{"compound": "AlN₂H₆I₃", "space_group": "C2/m, No. 12", "method": "HSE06", "theoretical least direct gap [eV]": 3.66, "theoretical band gap with spin-orbit coupling [eV]": 3.15, "theoretical least direct gap with spin-orbit coupling [eV]": 3.36}
{"compound": "Ag₂GeO₃ (silver metagermanate)", "space_group": "Cmc2₁, No. 36", "method": "r²SCAN", "mean Bader basin volume (Ag) [Å³]": 18.4, "mean Bader basin volume (Ge) [Å³]": 7.8, "mean Bader basin volume (O) [Å³]": 13.6}
{"compound": "RhMgBaSi", "space_group": "P4/nmm, No. 129", "method": "r²SCAN", "resistivity times mean free path along worst axis [×10⁻¹⁶ Ω m²]": 144}
{"compound": "HfNbS4", "space_group": "P2/m", "method": "r2SCAN+rVV10", "interband ε2 (0.5 eV)": 2.4, "interband ε2 (0.75 eV)": 0.98, "interband ε2 (1 eV)": 1.1, "interband ε2 (1.25 eV)": 2.0, "interband ε2 (1.5 eV)": 3.6, "interband ε2 (2 eV)": 9.1}
{"compound": "Cr₂RbCl₆", "space_group": "P-31m, No. 162", "method": "r2SCAN+U+rVV10 shifted to the HSE06 gap", "refractive index at 589 nm (across c)": 1.79, "refractive index at 589 nm (along c)": 1.84}
{"compound": "Ga₂AuLa₂", "space_group": "C2/m, No. 12", "method": "r²SCAN", "interband ε2 (0.5 eV)": 51, "interband ε2 (0.75 eV)": 39, "interband ε2 (1 eV)": 35, "interband ε2 (1.25 eV)": 28, "interband ε2 (1.5 eV)": 24, "interband ε2 (2 eV)": 18}
{"compound": "SnVP₂O₈", "space_group": "P2₁/m, No. 11", "method": "r2SCAN+U", "nearest neighbours (P–O) [Å]": 1.49, "nearest neighbours (Sn–O) [Å]": 2.00, "nearest neighbours (V–O) [Å]": 2.07}
{"compound": "C₂₂H₂₄N₂O₆S", "space_group": "P1, No. 1", "method": "r2SCAN+rVV10", "bulk over shear modulus": 2.46, "longitudinal sound speed [km/s]": 3.59, "transverse sound speed [km/s]": 1.84, "mean sound speed [km/s]": 2.06, "Debye temperature [K]": 290, "minimum lattice thermal conductivity [W/(m K)]": 0.91}